{"compound": "fluorinated monoclinic HfO2(-111), with 18.3 F per nm²", "system": "intact adsorbed NH3, coverage 0.76 per nm²", "method": "r²SCAN on r²SCAN+rVV10 geometries", "remark": "the surface is metastable, as it has a lower form; a bond of the surface opens", "shift of the vacuum level by the adsorbate (relative to the adsorbate-free surface) [eV]": -0.53}